{"formula": "regular-density glassy SiO2 (structure created by bond switching)", "case": "reaction Si-O + HBr → Si-Br + H-O of one molecule with one Si-O bond, mean from a sample of 3 typical bonds", "xc": "r2SCAN+rVV10", "remark": "barely checked against measurements; the glass is a bond-switching model; probably about 0.2 eV too low, to judge by coupled cluster on molecules; at some sites the attacked bond doesn't fully break; at some sites a higher saddle may lie on the way", "saddle-point energy (isolated molecule + pristine glass taken as zero) [eV]": 1.97, "activation energy Ea from the lowest-energy pre-reaction state at the bond [eV]": 1.46}
{"formula": "amorphous HfSiO4", "case": "reaction Si-O + H2S → Si-SH + H-O of one molecule with one Si-O bond, lowest found in a search over such bonds", "xc": "r2SCAN+rVV10", "remark": "barely checked against measurements; a learned potential made the glass; probably about 0.2 eV too low, to judge by coupled cluster on molecules; the search is unsure in glasses with a metal; the molecule may have easier ways to react; the attacked bond doesn't fully break; a higher saddle may lie on the way", "saddle-point energy (isolated molecule + pristine glass taken as zero) [eV]": 0.08}
{"formula": "bare InAs(001)-β2(2×4)", "case": "reaction Sb(CH3)3(g) → Sb(CH3)2* + CH3* (dissociative adsorption) at the two atoms of one dimer (bare As and bare As), dimer of the uppermost layer, lateral cell area of 2.96 nm²", "xc": "rev-vdW-DF2//r2SCAN+rVV10", "remark": "r2SCAN+rVV10 missed its lab check on barriers; a higher saddle may lie on the way; the saddle covers only part of the step", "relative energy of the transition state (zero = separated reactants) [eV]": 1.39}
{"formula": "porous organosilicate glass (SiCOH) with two methyl groups to three Si (modelled as Si27C18O45H54)", "case": "reaction Si-CH3 + CH3OH → Si-OCH3 + CH4 of one molecule with one Si-CH3 bond, lowest found in a search over such bonds", "xc": "PBE0-D3(BJ) on r2SCAN+rVV10 geometries", "remark": "barely checked against measurements; the glass is a bond-switching model; probably about 0.2 eV too low, to judge by coupled cluster on molecules", "saddle-point energy (isolated molecule + pristine glass taken as zero) [eV]": 1.59}